| Compound | Symmetry | Functional | Colour CIELAB (L*) | Colour CIELAB (a*) | Colour CIELAB (b*) | Colour CIELAB (C*) |
|---|---|---|---|---|---|---|
| Dy4FeGa12 | Im-3m | r2SCAN | 83 | 0.00 | -1 | 1 |
| Mg2Pt2Sn | Immm | r2SCAN | 76 | 3 | 12 | 13 |
| MgAg9Al2 | P4/mmm | r2SCAN | 89 | -1 | 16 | 16 |
| BaCa5Mg4 | P4/mmm | r2SCAN | 82 | 3 | 5 | 5 |
| KLi4Cu3F12 | Im-3 | r2SCAN | 36 | -5 | 6 | 8 |
| HgOsO4 | C2/c | r²SCAN+rVV10 | 62 | 2 | 32 | 32 |
| Ca2Mg3Sn4 | Cmce | r2SCAN | 77 | 1 | -4 | 5 |
| La2MoN3 | Immm | r2SCAN | 69 | 4 | 10 | 11 |
| Mg3Pt | P63cm | r2SCAN | 84 | -1 | 0.00 | 1 |
| Sr2RhCu3Sn4 | P-4m2 | r2SCAN | 79 | 6 | 13 | 14 |
| Hf4CrZn3 | P4/mmm | r2SCAN | 78 | 0.00 | 2 | 2 |
| Ce2Zn5Sn | Cmcm | r2SCAN | 76 | 2 | 3 | 4 |
| Cu2SeCl2 | C2/c | r2SCAN | 65 | -6 | 20 | 21 |
| Ba3Sr2Au4 | C2/m | r2SCAN | 88 | -4 | 1 | 4 |
| Ni2SeS | Cmm2 | r2SCAN | 74 | 5 | 2 | 5 |
| Hf2MoZn | P4/mmm | r2SCAN | 75 | 1 | -4 | 4 |
| Zr3Rh2PdZn2Al | Amm2 | r2SCAN | 80 | -3 | 4 | 5 |
| Mn2NiSi | F-43m | r2SCAN | 72 | -2 | -3 | 4 |
| Mg4RhSn2 | Cmmm | r2SCAN | 77 | 2 | 1 | 2 |
| MgCuIn2 | P4mm | r2SCAN | 95 | 0.00 | 1 | 1 |
| Pd8Cu2Sn | C2/m | r2SCAN | 82 | 1 | 4 | 4 |
| LaNiPtZn | R3m | r2SCAN | 81 | -2 | 6 | 6 |
| Ba3AgZn2 | P4/mmm | r2SCAN | 75 | -3 | -8 | 8 |
| Ca3MgIn2 | P4/mmm | r2SCAN | 82 | -2 | 2 | 3 |
| Sr2GaBi5 | I4mm | r²SCAN+rVV10 | 87 | -1 | 2 | 2 |
| LiSbPo2 | C2/c | r²SCAN+rVV10 | 86 | -3 | 2 | 4 |
| Sr2CeBiO6 | P21/c | r2SCAN | 45 | 15 | 6 | 16 |
| Sc8GeAs3Te4 | R-3m | r2SCAN | 66 | 2 | 1 | 2 |
| Eu2ZnGa | Fm-3m | r2SCAN | 77 | 1 | -6 | 6 |
| NiSi3 | P21/m | r2SCAN | 80 | -2 | -5 | 5 |
| ScMg2Au2 | Pmmn | r2SCAN | 81 | 0.00 | 6 | 6 |
| ZrIrAl5 | P4/mmm | r2SCAN | 75 | 2 | 1 | 3 |